{"compound": "Li2InGaO4", "space_group": "P-3m1", "method": "PBE+D3", "direction-averaged hole mass m_h (harmonic mean) [m0]": 1.416}
{"compound": "(112̄0) EuZn₂PAs surface", "space_group": "P3m1", "system": "4.1 Å thick film", "method": "r²SCAN", "remark": "doubtful: it includes the strain energy of another functional's geometry", "surface energy per unit area [J/m^2]": 0.74}
{"compound": "(0001) hexagonal close-packed ruthenium metal surface", "system": "12.7 Å thick film", "method": "MS2", "mean density of states in a window of roughly ±0.2 eV centred on E_F [states/eV per atom]": 0.976}
{"compound": "(101̄0) MoCrC₂ surface", "space_group": "P3̄m1", "system": "9.7 Å thick film", "method": "PBE+D2", "remark": "doubtful", "mean density of states in a window of roughly ±0.2 eV centred on E_F [states/eV per atom]": 0.533}